Relaxed structures from a DFT study of interstitial O near the interface of amorphous Al2O3 on amorphous SiO2

They can include metastable forms and reference structures, such as a clean host or a free molecule. Learned potentials proposed many of the starting structures, and made any amorphous part.

A periodic cell (Al52O149Si35), relaxed in r2SCAN:
236
Lattice="11 0 0 0 11 0 0 0 24.3453" pbc="T T T"
Al 2.422 2.892 0.016
Al 2.141 8.916 0.012
Al 5.551 1.082 0.126
O 0.9 2.031 0.175
Si 6.996 7.425 0.269
O 3.962 8.998 0.258
O 2.995 6.168 0.399
Si 8.715 5.197 0.46
O 2.151 10.622 0.641
Al 5.747 4.716 0.697
Al 0.447 0.399 0.834
Al 10.448 2.89 0.754
O 4.952 2.843 0.897
O 9.681 1.394 1.243
O 7.479 4.386 1.203
O 5.973 6.548 1.197
Al 9.765 7.783 1.213
O 8.007 8.339 1.235
O 1.799 8.174 1.607
Al 3.669 10.287 1.555
O 5.05 0.347 1.704
O 2.611 3.376 1.712
O 9.435 6.063 1.674
Al 2.361 6.529 1.95
O 10.87 3.589 2.33
O 5.337 4.51 2.444
Al 8.499 1.29 2.539
Al 4.092 3.329 2.646
O 10.462 8.557 2.579
O 0.499 10.937 2.595
O 7.446 10.885 2.726
Al 7.357 9.125 2.83
O 1.212 5.537 2.89
Al 5.426 6.755 2.949
Al 1.185 9.288 2.871
O 7.075 2.351 3.035
Al 10.304 5.196 2.977
O 5.78 8.459 2.997
Al 1.491 3.677 3.077
Al 7.13 4.227 3.086
Al 5.891 0.942 3.232
O 3.631 6.602 3.246
O 3.007 9.989 3.153
O 8.782 4.409 3.722
O 4.45 2.021 3.753
Al 0.254 0.955 4.004
O 9.524 1.417 3.993
O 1.598 2.085 3.988
O 2.988 4.072 4.142
O 6.502 5.772 4.068
O 8.355 8.45 4.101
O 10.169 6.317 4.321
Al 10.157 8.054 4.323
O 0.954 8.591 4.492
Al 3.056 5.778 4.747
Al 3.858 10.295 4.655
O 5.542 10.858 4.65
Al 3.139 2.306 5.023
Al 9.335 2.418 5.445
O 10.828 3.321 5.447
Al 9.129 5.25 5.362
O 0.212 10.941 5.494
O 2.977 0.528 5.615
O 3.545 8.816 5.595
O 4.408 5.704 5.816
Al 6.24 6.008 5.849
Al 7.873 8.288 5.821
Al 1.855 8.333 5.94
O 8.329 3.722 6.086
O 8.063 6.479 6.135
O 1.981 6.579 6.081
O 7.936 10.099 6.131
Al 6.464 0.091 6.213
O 6.101 7.776 6.235
O 9.826 8.43 6.175
Al 9.665 10.455 6.462
Al 1.575 0.155 6.61
O 6.517 1.741 6.577
O 3.45 3.042 6.644
O 10.31 5.503 6.729
O 9.444 1.269 6.769
Al 4.7 8.584 6.895
Al 10.943 3.936 7.055
O 6.088 4.668 7.103
Al 7.081 3.219 7.19
Al 4.315 4.587 7.282
O 1.672 9.505 7.341
O 5.548 10.07 7.258
Al 9.74 6.919 7.598
O 1.25 1.474 7.714
O 1.509 4.255 7.703
Al 1.791 5.971 7.819
O 10.107 10.504 8.201
Al 2.488 2.838 8.262
O 3.494 5.892 8.341
Al 10.481 1.333 8.354
O 10.096 3.128 8.405
O 0.423 6.995 8.447
O 8.73 8.143 8.529
O 3.977 8.772 8.53
O 8.693 5.711 8.783
O 4.226 3.602 8.946
O 7.333 3.309 8.99
Al 2.4 9.394 9.015
Al 5.693 9.642 9
Al 8.916 9.734 9.242
O 7.305 10.425 9.317
Al 8.954 4.063 9.384
Al 7.719 7.024 9.435
O 5.036 0.148 9.717
O 6.199 7.955 9.655
Al 5.785 3.663 9.847
O 1.89 2.757 9.945
O 2.4 10.877 9.956
O 10.81 1.05 10.195
Al 3.664 5.378 10.151
O 1.713 5.483 10.195
Al 0.635 6.907 10.229
O 1.858 8.233 10.313
O 5.565 5.307 10.401
Al 6.649 0.669 10.523
Al 1.561 1.262 10.816
O 8.273 1.252 10.94
O 9.779 4.17 10.92
O 9.491 9.889 10.857
O 5.886 2.417 11.117
O 3.971 6.904 11.133
Al 4.004 10.846 11.1
Si 9.629 0.437 11.229
O 7.744 6.752 11.167
O 10.28 7.269 11.192
Al 1.473 3.981 11.289
Al 5.827 6.989 11.252
Si 2.891 8.011 11.634
O 3.294 4.172 11.678
O 3.647 9.355 11.888
O 5.799 10.912 11.942
O 3.082 1.028 12.031
O 0.919 2.383 12.202
O 7.578 3.984 12.24
Si 9.024 7.088 12.172
Si 9.158 4.302 12.415
Si 6.419 2.965 12.61
O 0.888 4.964 12.64
O 10.163 0.643 12.742
O 1.967 7.398 12.786
O 5.984 7.75 12.839
O 9.238 5.765 13.072
O 8.549 8.257 13.179
Si 10.773 2.03 13.336
O 5.293 3.875 13.332
Si 3.688 4.039 13.274
O 9.71 3.21 13.438
Si 6.064 0.241 13.508
O 6.832 1.688 13.518
Si 1.642 5.999 13.586
Si 3.21 1.12 13.67
Si 7.054 8.405 13.85
O 3.087 2.702 13.995
O 3.083 5.332 14.039
O 4.614 0.506 14.172
O 6.847 10.012 14.156
O 2.071 0.195 14.336
O 0.724 6.422 14.822
O 0.179 1.788 14.874
O 7.034 7.725 15.322
Si 1.07 0.621 15.542
O 0.18 10.412 16.092
Si 0.069 6.491 16.275
O 9.862 5.431 16.487
O 10.477 7.974 16.543
O 1.98 1.218 16.717
Si 6.898 7.792 16.93
O 1.212 6.144 17.347
O 5.469 7.154 17.349
Si 10.742 9.387 17.268
O 7.095 9.369 17.402
O 8.193 1.137 17.595
O 7.898 6.72 17.62
O 1.682 3.578 17.74
Si 8.92 5.491 17.811
O 3.157 8.034 17.846
O 8.287 3.977 17.963
Si 1.934 2.035 18.093
O 9.473 9.933 18.083
Si 7.994 10.556 18.124
Si 1.913 5.072 18.311
O 3.492 5.47 18.328
Si 4.237 6.926 18.339
O 0.86 9.219 18.402
Si 8.096 2.48 18.576
O 3.344 1.9 18.881
Si 2.341 8.932 18.897
O 3.142 10.312 19.032
O 0.825 1.312 19.065
O 9.817 5.97 19.085
O 6.605 2.305 19.217
O 7.354 10.794 19.611
O 9.156 2.32 19.823
O 1.182 5.098 19.763
Si 3.482 0.626 19.879
O 4.66 7.2 19.895
Si 6.454 1.022 20.212
O 2.309 8.147 20.316
O 4.959 0.514 20.413
Si 10.743 5.573 20.359
Si 0.862 1.133 20.695
O 2.402 0.792 21.096
O 9.793 4.517 21.139
Si 3.623 7.588 21.098
Si 9.817 2.93 21.186
O 10.85 0.054 21.319
O 0.389 2.547 21.297
O 0.102 6.615 21.509
O 6.853 1.538 21.668
O 4.267 8.805 21.958
O 9.959 8.785 22.05
O 3.318 6.341 22.051
O 9.118 2.356 22.528
Si 10.045 10.31 22.524
Si 0.051 7.743 22.634
O 8.532 10.837 22.707
Si 7.915 1.317 22.842
O 1.518 8.381 22.885
O 2.432 4.145 23.221
Si 4.982 9.267 23.306
O 5.306 10.805 23.345
Si 3.425 5.405 23.365
O 4.976 4.96 23.546
O 6.288 8.339 23.54
O 7.942 6.304 23.895
O 10.755 10.361 23.978
O 10.541 7.335 24.111
O 7.187 1.595 24.248
O 4.102 2.151 24.2
O 9.775 4.203 24.214

A periodic cell (Al52O149Si35, charge -2), relaxed in r2SCAN:
236
Lattice="11 0 0 0 11 0 0 0 24.3453" pbc="T T T"
Al 2.525 2.499 0.005
O 3.501 1.056 0.067
Al 5.402 1.165 0.078
Al 2.157 8.673 0.057
O 0.85 1.916 0.157
Si 7.036 7.338 0.241
O 3.886 9.165 0.157
O 2.843 6.046 0.258
Si 8.78 5.135 0.442
Al 5.789 4.514 0.736
Al 0.222 0.327 0.812
O 5.128 2.848 0.82
Al 10.507 2.864 0.776
O 1.717 10.248 0.81
Al 9.843 7.706 1.144
O 8.102 8.263 1.149
O 9.637 1.406 1.22
O 7.559 4.289 1.184
O 6.105 6.452 1.255
Al 3.515 10.678 1.256
O 5.214 0.241 1.644
O 2.652 3.179 1.669
O 9.517 5.998 1.65
O 1.849 7.979 1.655
Al 2.39 6.367 1.904
Al 4.254 2.981 2.398
O 10.877 3.507 2.387
O 10.505 8.581 2.454
O 0.366 0.026 2.642
Al 8.625 1.255 2.611
O 5.45 4.309 2.698
Al 7.569 9.119 2.711
Al 1.283 9.405 2.653
O 7.651 10.837 2.736
O 1.238 5.416 2.814
Al 5.478 7.088 2.793
O 5.922 8.696 2.822
O 3.817 6.498 2.944
O 7.163 2.212 3.049
Al 1.608 3.65 3.032
Al 7.237 3.974 2.963
Al 10.367 5.155 3.014
O 3.023 10.203 2.967
Al 6.013 0.748 3.136
O 4.459 1.762 3.666
O 8.699 4.515 3.731
Al 0.277 1.012 4.048
O 3.259 3.921 3.979
O 9.572 1.536 4.085
O 1.562 2.199 4.139
Al 4.346 5.293 4.138
O 8.469 8.466 4.065
O 6.056 6.089 4.153
Al 10.287 8.082 4.22
O 10.245 6.329 4.338
O 1.012 8.73 4.364
Al 3.88 10.464 4.481
O 5.638 10.783 4.625
Al 3.216 2.342 4.986
Al 9.151 5.303 5.42
O 0.249 0.023 5.543
Al 9.334 2.533 5.526
O 10.682 3.65 5.533
O 3.588 8.977 5.471
O 3.031 0.603 5.598
O 4.302 5.715 5.833
Al 7.873 8.311 5.75
Al 1.914 8.471 5.835
O 7.951 6.518 5.931
Al 6.168 6.146 5.956
O 8.263 3.794 6.12
O 7.979 10.119 6.127
Al 6.496 0.128 6.167
O 9.926 8.525 6.154
O 6.098 7.894 6.368
O 6.526 1.793 6.466
O 1.754 6.942 6.474
Al 9.701 10.53 6.455
Al 1.642 0.267 6.611
O 3.409 3.098 6.649
O 9.473 1.336 6.799
Al 4.665 8.772 6.833
O 10.143 5.708 6.929
O 6.021 4.715 7.144
Al 7.008 3.259 7.188
Al 10.886 4.167 7.182
Al 4.238 4.651 7.282
O 1.745 9.653 7.336
O 5.557 10.208 7.281
Al 10.146 7.332 7.519
O 1.261 1.556 7.74
O 1.485 4.4 7.797
Al 1.854 6.128 7.969
O 10.108 10.54 8.211
Al 2.45 2.932 8.272
Al 10.501 1.394 8.358
O 3.554 5.935 8.439
O 10.078 3.18 8.453
O 4.01 8.838 8.516
O 8.867 8.098 8.571
O 0.466 7.111 8.684
O 8.312 5.492 8.902
O 7.234 3.11 8.992
O 4.179 3.617 8.984
Al 2.426 9.447 8.998
Al 5.721 9.649 8.985
Al 8.942 9.73 9.25
O 7.337 10.42 9.331
Al 7.76 6.997 9.409
Al 8.837 3.97 9.456
O 6.247 7.962 9.649
O 5.072 0.157 9.742
Al 5.75 3.648 9.852
O 1.869 2.812 9.979
O 2.433 10.912 9.991
O 10.833 1.075 10.208
Al 3.707 5.405 10.208
O 1.771 5.546 10.303
Al 0.709 6.981 10.413
O 1.943 8.311 10.38
Al 6.675 0.694 10.514
O 5.575 5.279 10.485
Al 1.581 1.298 10.823
O 8.295 1.282 10.942
O 9.515 9.91 10.867
O 9.746 4.139 10.968
Al 4.03 10.875 11.115
Si 9.648 0.459 11.226
O 5.871 2.433 11.172
O 7.81 6.855 11.186
O 4.042 6.955 11.165
Al 5.896 7.004 11.245
Al 1.492 4.01 11.329
O 10.373 7.333 11.386
Si 2.977 8.064 11.677
O 3.303 4.176 11.752
O 3.12 1.077 12.042
O 3.697 9.416 11.987
O 5.851 10.929 11.96
O 0.933 2.391 12.244
Si 9.046 7.122 12.242
O 7.566 3.994 12.32
Si 9.147 4.308 12.46
Si 6.405 2.971 12.656
O 0.892 4.978 12.691
O 10.155 0.661 12.751
O 2.036 7.398 12.799
O 6.012 7.76 12.849
O 9.215 5.772 13.12
Si 3.686 4.031 13.34
O 8.571 8.28 13.267
Si 10.774 2.036 13.359
O 5.286 3.858 13.422
Si 6.077 0.248 13.526
O 9.726 3.229 13.492
O 6.842 1.695 13.564
Si 1.668 6.019 13.61
Si 3.216 1.123 13.679
Si 7.056 8.414 13.878
O 3.072 2.693 14.056
O 3.081 5.327 14.111
O 4.62 0.512 14.185
O 6.834 10.015 14.205
O 2.07 0.171 14.306
O 0.74 6.492 14.822
O 0.167 1.742 14.896
O 7.005 7.7 15.332
Si 1.081 0.575 15.529
O 0.22 10.358 16.114
Si 0.068 6.479 16.267
O 9.861 5.411 16.43
O 10.46 7.945 16.581
O 2.017 1.171 16.684
Si 6.893 7.751 16.936
O 1.205 6.089 17.329
Si 10.758 9.353 17.302
O 5.47 7.102 17.357
O 7.11 9.324 17.406
O 8.211 1.093 17.532
O 7.902 6.677 17.605
O 1.661 3.521 17.696
Si 8.92 5.439 17.757
O 8.268 3.934 17.857
O 3.155 7.956 17.854
Si 1.917 1.98 18.063
O 9.485 9.915 18.098
Si 7.999 10.531 18.107
Si 1.907 5.008 18.283
O 3.489 5.39 18.284
Si 4.237 6.846 18.343
O 0.865 9.142 18.439
Si 8.075 2.446 18.497
O 3.312 1.851 18.869
Si 2.356 8.854 18.921
O 0.792 1.242 18.996
O 9.82 5.874 19.037
O 3.148 10.245 18.999
O 6.557 2.269 19.067
O 7.329 10.803 19.566
O 1.182 5.026 19.733
O 9.117 2.33 19.754
Si 3.451 0.564 19.856
O 4.671 7.078 19.893
Si 6.413 1.039 20.137
Si 10.745 5.516 20.329
O 2.353 8.06 20.327
O 4.938 0.485 20.364
Si 0.808 1.057 20.636
O 2.343 0.699 21.04
O 9.803 4.475 21.132
Si 3.653 7.461 21.128
O 0.358 2.486 21.215
Si 9.785 2.88 21.151
O 10.769 10.992 21.214
O 0.109 6.612 21.416
O 6.81 1.678 21.535
O 3.319 6.16 22.006
O 4.324 8.676 21.952
O 9.918 8.734 21.976
Si 9.894 10.28 22.41
O 8.368 10.798 22.417
O 9.087 2.278 22.462
Si 0.052 7.733 22.564
Si 7.809 1.287 22.739
O 1.508 8.366 22.854
O 2.787 3.784 23.221
O 5.47 10.793 23.219
Si 5.01 9.294 23.278
Si 3.498 5.229 23.351
O 5.089 5.075 23.615
O 6.24 8.267 23.599
O 7.986 6.219 23.866
O 10.466 10.405 23.894
O 10.559 7.256 24.019
O 7.119 1.573 24.131
O 9.841 4.148 24.183

A periodic cell (Al52O149Si35, charge +1, net moment 1 μB), relaxed in r2SCAN:
236
Lattice="11 0 0 0 11 0 0 0 24.3453" pbc="T T T"
Al 2.414 2.88 0.012
Al 5.552 1.087 0.119
O 0.885 2.036 0.164
O 3.947 9.009 0.246
Si 6.989 7.437 0.262
O 3.004 6.14 0.408
Si 8.707 5.209 0.453
O 2.151 10.65 0.639
Al 10.435 2.894 0.743
Al 5.741 4.727 0.689
Al 0.437 0.407 0.834
O 4.942 2.859 0.888
O 9.682 1.392 1.243
O 7.471 4.396 1.199
O 5.963 6.557 1.189
Al 9.761 7.796 1.201
O 8.002 8.349 1.228
Al 3.668 10.297 1.547
O 1.795 8.184 1.587
O 5.049 0.358 1.7
O 2.595 3.358 1.711
O 9.423 6.076 1.67
Al 2.356 6.543 1.942
O 10.852 3.593 2.329
O 5.324 4.518 2.437
Al 8.496 1.291 2.536
Al 4.081 3.331 2.636
O 10.462 8.555 2.575
O 0.497 10.938 2.594
O 7.444 10.89 2.73
Al 7.357 9.13 2.826
O 1.199 5.543 2.868
Al 5.415 6.766 2.939
Al 1.187 9.29 2.864
O 7.077 2.361 3.034
Al 10.309 5.212 2.954
O 5.78 8.464 2.998
Al 1.479 3.678 3.072
Al 7.11 4.229 3.071
O 3.007 9.99 3.146
Al 5.887 0.948 3.231
O 3.622 6.611 3.243
O 4.443 2.029 3.749
O 8.765 4.453 3.711
Al 0.246 0.945 4.004
O 9.519 1.423 3.995
O 1.573 2.098 4.008
O 2.976 4.08 4.135
O 6.486 5.766 4.063
O 8.356 8.445 4.097
O 10.172 6.315 4.322
Al 10.157 8.062 4.319
O 0.953 8.59 4.487
Al 3.857 10.299 4.649
O 5.54 10.864 4.648
Al 3.058 5.782 4.743
Al 3.135 2.309 5.021
O 10.803 3.341 5.446
Al 9.129 5.246 5.366
Al 9.326 2.397 5.461
O 0.208 10.936 5.495
O 2.973 0.532 5.608
O 3.549 8.82 5.591
O 4.406 5.707 5.818
Al 7.87 8.286 5.818
Al 6.237 6.011 5.851
Al 1.86 8.34 5.934
O 8.332 3.719 6.078
O 8.056 6.473 6.118
O 1.98 6.582 6.07
O 7.942 10.096 6.125
Al 6.469 0.09 6.207
O 6.102 7.779 6.233
O 9.828 8.42 6.178
Al 9.669 10.445 6.473
Al 1.575 0.156 6.61
O 6.54 1.743 6.56
O 3.446 3.047 6.642
O 10.309 5.505 6.728
O 9.452 1.261 6.782
Al 4.703 8.595 6.893
Al 10.937 3.933 7.069
O 6.089 4.667 7.097
Al 7.082 3.221 7.192
Al 4.317 4.582 7.285
O 1.675 9.506 7.338
O 5.555 10.075 7.259
Al 9.751 6.93 7.603
O 1.248 1.48 7.709
O 1.505 4.257 7.707
Al 1.793 5.974 7.8
O 10.114 10.498 8.212
Al 2.491 2.836 8.262
O 3.486 5.887 8.344
Al 10.487 1.328 8.369
O 10.092 3.125 8.412
O 0.432 6.991 8.446
O 8.738 8.144 8.535
O 3.98 8.772 8.525
O 8.701 5.71 8.776
O 4.229 3.6 8.944
O 7.332 3.312 8.989
Al 2.405 9.395 9.015
Al 5.698 9.642 9.002
Al 8.921 9.732 9.255
O 7.311 10.422 9.324
Al 8.951 4.064 9.392
Al 7.722 7.022 9.434
O 5.042 0.151 9.716
O 6.201 7.951 9.652
O 1.893 2.752 9.944
Al 5.786 3.659 9.853
O 2.406 10.879 9.953
O 10.818 1.049 10.204
Al 3.671 5.376 10.159
O 1.714 5.48 10.21
Al 0.636 6.91 10.23
O 1.863 8.232 10.315
O 5.565 5.305 10.401
Al 6.654 0.669 10.528
Al 1.569 1.257 10.822
O 8.279 1.256 10.936
O 9.78 4.173 10.925
O 9.493 9.894 10.871
O 5.889 2.416 11.122
O 3.972 6.902 11.137
Al 4.013 10.852 11.102
Si 9.633 0.443 11.239
O 7.748 6.75 11.165
O 10.283 7.275 11.192
Al 1.481 3.967 11.283
Al 5.832 6.989 11.253
Si 2.9 8.017 11.634
O 3.295 4.168 11.682
O 3.659 9.357 11.883
O 5.802 10.914 11.945
O 3.078 1.025 12.033
O 0.922 2.401 12.208
O 7.58 3.981 12.246
Si 9.025 7.094 12.173
Si 9.156 4.308 12.419
Si 6.421 2.962 12.617
O 0.893 5.006 12.609
O 10.166 0.657 12.749
O 1.979 7.414 12.799
O 5.987 7.748 12.84
O 9.242 5.772 13.072
O 8.548 8.262 13.178
Si 10.779 2.041 13.348
O 5.295 3.875 13.336
Si 3.692 4.03 13.278
O 9.728 3.233 13.448
Si 6.064 0.239 13.514
O 6.835 1.685 13.523
Si 1.656 6.02 13.595
Si 3.208 1.114 13.674
Si 7.055 8.404 13.854
O 3.086 2.697 13.996
O 3.078 5.324 14.04
O 4.612 0.503 14.172
O 6.845 10.009 14.161
O 2.064 0.19 14.332
O 0.716 6.409 14.818
O 0.188 1.797 14.881
O 7.035 7.72 15.323
Si 1.067 0.616 15.543
O 0.162 10.412 16.082
Si 0.071 6.483 16.281
O 9.864 5.423 16.49
O 10.488 7.967 16.547
O 1.983 1.198 16.721
Si 6.902 7.787 16.932
O 1.221 6.126 17.34
Si 10.743 9.387 17.264
O 5.472 7.147 17.354
O 7.098 9.36 17.408
O 8.2 1.125 17.604
O 7.898 6.708 17.618
O 1.681 3.56 17.742
Si 8.919 5.477 17.813
O 3.155 8.011 17.841
O 8.29 3.965 17.965
Si 1.935 2.016 18.096
O 9.476 9.918 18.091
Si 7.997 10.545 18.133
Si 1.919 5.053 18.309
O 3.498 5.451 18.326
Si 4.24 6.907 18.341
O 0.875 9.232 18.386
Si 8.1 2.469 18.582
O 3.343 1.884 18.887
Si 2.349 8.928 18.887
O 3.175 10.293 19.026
O 0.825 1.291 19.066
O 9.816 5.955 19.087
O 6.611 2.295 19.224
O 7.356 10.783 19.62
O 9.161 2.314 19.831
O 1.188 5.091 19.761
Si 3.491 0.609 19.881
O 4.655 7.189 19.898
Si 6.46 1.014 20.219
O 2.303 8.143 20.306
O 4.964 0.513 20.43
Si 10.748 5.562 20.356
Si 0.865 1.113 20.695
O 2.401 0.757 21.093
O 9.808 4.506 21.148
Si 3.617 7.592 21.092
Si 9.828 2.918 21.192
O 10.845 0.044 21.328
O 0.4 2.529 21.299
O 0.106 6.61 21.502
O 6.867 1.533 21.674
O 4.259 8.812 21.948
O 3.307 6.351 22.055
O 9.95 8.776 22.056
O 9.136 2.347 22.541
Si 10.044 10.302 22.534
Si 0.05 7.734 22.628
O 8.536 10.831 22.737
Si 7.923 1.315 22.852
O 1.515 8.379 22.878
O 2.441 4.139 23.215
Si 4.972 9.276 23.296
O 5.299 10.814 23.34
Si 3.426 5.407 23.357
O 4.979 4.963 23.528
O 6.278 8.349 23.534
O 7.933 6.314 23.889
O 10.765 10.339 23.989
O 10.54 7.326 24.106
O 4.102 2.158 24.194
O 9.767 4.214 24.213
O 7.189 1.602 24.256
Al 2.122 8.953 24.343

A periodic cell (Al52O149Si35, charge -2), relaxed in r2SCAN:
236
Lattice="11 0 0 0 11 0 0 0 24.3453" pbc="T T T"
Al 5.381 1.197 0.128
Al 2.5 2.585 0.11
Al 2.151 8.705 0.103
O 3.458 1.129 0.151
O 3.864 9.232 0.202
O 0.836 1.971 0.258
Si 6.958 7.392 0.304
O 3.001 6.071 0.372
Si 8.743 5.192 0.492
Al 5.818 4.578 0.714
O 5.174 2.882 0.8
Al 10.45 2.898 0.817
O 1.68 10.271 0.847
Al 0.182 0.363 0.862
O 5.996 6.498 1.246
Al 9.741 7.782 1.186
O 9.583 1.442 1.275
O 7.556 4.376 1.287
O 7.989 8.317 1.251
Al 3.458 10.736 1.309
O 5.141 0.313 1.739
O 9.501 6.06 1.678
O 1.867 7.993 1.692
O 2.704 3.339 1.763
Al 2.446 6.398 1.98
Al 4.34 3.133 2.347
O 10.912 3.562 2.385
O 5.352 4.561 2.527
O 10.497 8.593 2.479
Al 8.499 1.273 2.624
O 0.298 0.003 2.664
Al 1.24 9.414 2.663
Al 7.357 9.086 2.849
O 7.489 10.849 2.805
O 1.24 5.488 2.894
Al 10.382 5.2 2.986
Al 5.471 6.598 2.994
O 2.982 10.219 3.011
O 7.097 2.341 3.111
Al 1.575 3.645 3.11
Al 7.173 4.199 3.145
Al 5.924 0.905 3.215
O 5.874 8.294 3.166
O 3.675 6.524 3.296
O 4.473 2.064 3.739
O 8.853 4.411 3.763
O 1.64 2.037 3.978
Al 0.232 1.016 4.061
O 9.484 1.434 4.089
O 8.444 8.481 4.098
O 6.594 5.689 4.188
Al 10.241 8.119 4.235
O 10.201 6.37 4.307
O 2.797 4.1 4.408
O 0.99 8.713 4.388
Al 3.833 10.396 4.527
O 5.546 10.877 4.658
Al 3.072 5.778 4.795
Al 3.162 2.381 5.013
Al 9.139 5.308 5.342
Al 9.328 2.416 5.532
O 10.886 3.179 5.547
O 3.567 8.906 5.503
O 3.018 0.581 5.623
O 0.217 10.997 5.56
Al 7.92 8.321 5.791
Al 1.877 8.422 5.833
O 4.432 5.735 5.878
Al 6.263 6.031 5.913
O 8.372 3.773 6.147
O 2.005 6.677 6.066
O 7.963 10.114 6.143
Al 6.487 0.122 6.186
O 8.132 6.535 6.211
O 9.889 8.462 6.184
O 6.141 7.806 6.254
Al 9.699 10.456 6.487
Al 1.622 0.202 6.604
O 6.562 1.769 6.587
O 3.522 3.024 6.731
O 10.365 5.506 6.695
Al 4.719 8.667 6.801
O 9.407 1.265 6.865
Al 10.97 3.938 7.073
Al 7.104 3.245 7.214
O 6.112 4.7 7.187
Al 4.33 4.604 7.318
O 1.716 9.532 7.31
O 5.585 10.114 7.259
Al 9.758 6.944 7.531
O 1.536 4.286 7.721
Al 1.804 6.016 7.744
O 1.283 1.474 7.767
O 10.151 10.492 8.237
Al 2.496 2.852 8.273
Al 10.503 1.33 8.369
O 3.475 5.907 8.365
O 0.438 6.981 8.448
O 10.149 3.138 8.45
O 4.013 8.779 8.477
O 8.778 8.134 8.553
O 8.726 5.695 8.791
O 7.362 3.297 9.024
O 4.234 3.663 9.036
Al 2.43 9.383 8.973
Al 5.717 9.62 8.973
Al 8.948 9.723 9.252
O 7.33 10.401 9.341
Al 8.985 4.06 9.397
Al 7.758 7.012 9.43
O 5.058 0.118 9.732
O 6.229 7.937 9.658
Al 5.822 3.668 9.88
O 1.916 2.751 9.974
O 2.421 10.848 9.968
Al 3.679 5.346 10.143
O 10.823 1.041 10.225
Al 0.659 6.886 10.214
O 1.728 5.466 10.279
O 1.891 8.217 10.293
O 5.611 5.302 10.449
Al 6.666 0.638 10.533
Al 1.579 1.243 10.814
O 9.507 9.871 10.88
O 8.28 1.228 10.975
O 9.777 4.152 10.954
O 5.908 2.406 11.145
O 3.998 6.886 11.124
Al 4.01 10.812 11.1
Si 9.643 0.418 11.248
O 7.79 6.754 11.17
Al 5.855 6.978 11.24
O 10.338 7.253 11.232
Al 1.505 3.963 11.329
Si 2.91 7.983 11.617
O 3.322 4.146 11.724
O 3.657 9.328 11.906
O 3.105 1.002 12.043
O 5.813 10.89 11.959
O 0.941 2.348 12.228
Si 9.061 7.075 12.182
O 7.589 3.971 12.307
Si 9.172 4.285 12.447
Si 6.432 2.94 12.641
O 0.913 4.905 12.714
O 10.167 0.621 12.767
O 2 7.358 12.779
O 6.008 7.733 12.834
O 9.261 5.753 13.094
O 8.573 8.232 13.204
Si 3.706 4.012 13.312
Si 10.789 2.004 13.355
O 5.309 3.834 13.387
Si 6.076 0.214 13.52
O 6.846 1.658 13.546
O 9.732 3.191 13.466
Si 1.674 5.978 13.607
Si 3.224 1.092 13.679
Si 7.07 8.379 13.854
O 3.098 2.67 14.024
O 3.112 5.311 14.082
O 4.626 0.475 14.19
O 6.863 9.985 14.169
O 2.083 0.164 14.343
O 0.766 6.443 14.838
O 0.182 1.745 14.895
O 7.01 7.694 15.324
Si 1.095 0.595 15.56
O 0.235 10.384 16.15
Si 0.087 6.488 16.282
O 9.885 5.418 16.467
O 10.473 7.963 16.545
O 2.018 1.226 16.704
Si 6.898 7.77 16.935
Si 10.756 9.355 17.309
O 1.217 6.146 17.366
O 5.48 7.133 17.392
O 7.112 9.349 17.387
O 8.219 1.116 17.551
O 7.914 6.698 17.596
O 1.688 3.58 17.718
Si 8.931 5.464 17.786
O 8.279 3.957 17.894
O 3.179 8.015 17.898
Si 1.934 2.037 18.085
O 9.477 9.917 18.096
Si 7.999 10.549 18.113
Si 1.91 5.063 18.327
O 3.491 5.447 18.341
Si 4.25 6.898 18.392
Si 8.079 2.465 18.527
O 0.842 9.118 18.457
O 3.333 1.888 18.881
O 0.803 1.325 19.026
Si 2.336 8.879 18.961
O 3.075 10.296 19.047
O 6.56 2.282 19.091
O 9.814 5.927 19.068
O 7.327 10.813 19.572
O 9.112 2.338 19.789
O 1.161 5.066 19.766
Si 3.444 0.61 19.884
O 4.672 7.129 19.946
Si 6.413 1.047 20.157
O 4.939 0.48 20.359
Si 10.722 5.55 20.37
O 2.334 8.074 20.36
Si 0.817 1.137 20.667
O 2.353 0.794 21.076
O 9.755 4.505 21.139
O 10.778 0.057 21.214
Si 9.76 2.911 21.187
Si 3.638 7.5 21.176
O 0.343 2.55 21.262
O 0.08 6.615 21.489
O 6.791 1.682 21.563
O 4.285 8.735 21.989
O 9.96 8.795 21.952
O 3.307 6.21 22.07
Si 9.905 10.335 22.403
O 8.366 10.818 22.401
O 9.061 2.305 22.496
Si 0.032 7.772 22.605
Si 7.795 1.292 22.767
O 1.508 8.352 22.91
O 2.754 3.853 23.305
Si 4.974 9.35 23.316
O 5.413 10.855 23.255
Si 3.541 5.262 23.398
O 5.136 5.055 23.546
O 6.215 8.337 23.628
O 7.946 6.291 23.932
O 10.46 10.492 23.888
O 10.477 7.373 24.058
O 7.123 1.537 24.176
O 9.793 4.193 24.223
